DFT results

formula; system; theory; remark; number of slab bonds that remain broken
H/Si(100)-(2×1) (two H per dimer, one on each atom); one impact of a neutral 25 eV H atom, normal incidence, impact parameter 1.92 Å to Si (1.2 Å below the top) and 0.14 Å to another Si (2.5 Å below the top), slab at 0 K; r²SCAN molecular dynamics; "not checked against measurements; the pseudopotentials make the closest collision's repulsion too low; one trajectory, not a mean"; 0.00
bare TiN(100); one impact of a neutral 5 eV Cl atom, incident along the normal, on a line that passes 1.08 Å from N at the top and 1.12 Å from Ti 0.2 Å below the top, slab at 0 K; r²SCAN molecular dynamics; "not checked against measurements; an atom too slow to escape was removed all the same; one trajectory, not a mean"; 0.00